With r2SCAN, we obtain for PdY$_6$Se$_5$ in C2/m a mean Bader basin volume (Y) of 16.0 Å³, a mean Bader basin volume (Pd) of 34.8 Å³ and a mean Bader basin volume (Se) of 31.9 Å³.
With r2SCAN+U, we obtain for CoCsF$_3$ in C2/m a mean Bader basin volume (Cs) of 31.7 Å³, a mean Bader basin volume (Co) of 9.2 Å³ and a mean Bader basin volume (F) of 14.1 Å³.
Calculations on La3Pd4Al4 in Immm with r2SCAN yield a mean Bader basin volume (La) of 21.7 Å³, a mean Bader basin volume (Pd) of 28.6 Å³ and a mean Bader basin volume (Al) of 12.0 Å³.
Calculations on CuNa$_3$O$_2$ in Ibam with r2SCAN yield a mean Bader basin volume (Na) of 8.5 Å³, a mean Bader basin volume (Cu) of 19.1 Å³ and a mean Bader basin volume (O) of 18.0 Å³.